First-principles data

Q: What does optB88-vdW//rev-vdW-DF2 give for CHOH adsorbed on Ir(111) precovered with 2.5 Me-amd per nm² (1.61 nm² cell, Me-amd: N,N'-dimethylacetamidinate) (remark: the same calculation in rev-vdW-DF2 missed its lab check on clean surfaces)?
A: The ΔE_f (vs. CH₄(g), H₂O(g), H₂(g)) is 1.11 eV.